{"formula": "gas-phase proton-transfer reaction BCl2OH + H2O → BCl(OH)2 + HCl", "xc": "ωB97X-D3(BJ)", "new B–O bond length in the first product [angstrom]": 1.35, "B–O Mayer bond order in the first product (new bond)": 1.48, "partial atomic charge (Hirshfeld) on B in product 1 [e]": 0.27, "r(H–Cl) for the bond formed in the second product [angstrom]": 1.28, "BO_Mayer(H–Cl) of the new bond in product 2": 0.99}
{"formula": "first intermediate in the aqueous cleavage of the B-O bond of B(OH)2-OSi(OH)3 (a cluster model of borosilicate glass) by water", "case": "2 further explicit waters, in pure water, associative path; at this point: adduct", "xc": "B3LYP-D4/C-PCM", "B(central)–O(leaving) bond length [angstrom]": 1.425}
{"formula": "the third transition state in the aqueous cleavage of the B-O bond of B(OH)2-OSi(OH)3 (a cluster model of borosilicate glass) by OH⁻", "case": "6 further explicit waters, etchant at 1 mol/L, associative path; at this point: B-O breaks", "xc": "B3LYP-D4/C-PCM", "B(central)–O(leaving) bond length [angstrom]": 2.070, "imaginary-mode frequency ν_i (magnitude) [cm-1]": 228}